formula, case, method, remark, segregation energy from a substitutional site in bulk W (negative if bound) [eV]
Co at the Σ3 (111)[1-10] symmetric tilt grain boundary in bcc W, "substituting for W 2.0 Å from the boundary plane, one solute atom per 0.70 nm²", DFT-r2SCAN, this method missed its lab check, -0.60